We ran SevenNet-l3i5+D3(BJ) (machine-learned potential) on RbKH2I4 (I422) (+3% uniaxial strain along [100]) and found that its atomic volume is 34.8 Å³ per atom.